Ca2HfO4 (space group Pbam); a fit to the RPA's screening (on r2SCAN's bands); inverse range of the dielectric screening 1.44 Å⁻¹
UTiNb₂O₁₀ (space group Fddd); a fit to the RPA's screening (on r2SCAN's bands); inverse range of the dielectric screening 1.35 Å⁻¹
Y₂Hf₂O₇ pyrochlore; a fit to the RPA's screening (on r2SCAN's bands); inverse range of the dielectric screening 1.44 Å⁻¹
AgZnInTe₃ (space group Cm); a fit to the RPA's screening (on r2SCAN's bands); inverse range of the dielectric screening 1.15 Å⁻¹
Sr₃Sc₂Ge₃O₁₂ garnet; a fit to the RPA's screening (on r2SCAN's bands); inverse range of the dielectric screening 1.40 Å⁻¹
Ag₂BeGeSe₄ (space group I4̄); a fit to the RPA's screening (on r2SCAN's bands); inverse range of the dielectric screening 1.22 Å⁻¹
NaCl-type BaO; a fit to the RPA's screening (on r2SCAN's bands); inverse range of the dielectric screening 1.34 Å⁻¹
ScGa(BO₃)₂ (space group R3̄); a fit to the RPA's screening (on r2SCAN's bands); inverse range of the dielectric screening 1.50 Å⁻¹
foordite (SnNb₂O₆); a fit to the RPA's screening (on r2SCAN's bands); inverse range of the dielectric screening 1.36 Å⁻¹
HgCd4Te5 (space group I-4); a fit to the RPA's screening (on r2SCAN's bands); inverse range of the dielectric screening 1.12 Å⁻¹
Sr₃As₄ (space group Fdd2); a fit to the RPA's screening (on r2SCAN's bands); inverse range of the dielectric screening 1.17 Å⁻¹
ordered CuGaTe₁.₅Se₀.₅ (space group C2); a fit to the RPA's screening (on r2SCAN's bands); inverse range of the dielectric screening 1.19 Å⁻¹
AgAl₃Sb₂Te₂ (space group P4̄m2); a fit to the RPA's screening (on r2SCAN's bands); inverse range of the dielectric screening 1.14 Å⁻¹
2H-SiC; a fit to the RPA's screening (on r2SCAN's bands); inverse range of the dielectric screening 1.43 Å⁻¹
Ti8O13 (space group R-3); a fit to the RPA's screening (on r2SCAN's bands); inverse range of the dielectric screening 1.32 Å⁻¹
Mg₂TiO₄ (space group C2/m); a fit to the RPA's screening (on r2SCAN's bands); inverse range of the dielectric screening 1.35 Å⁻¹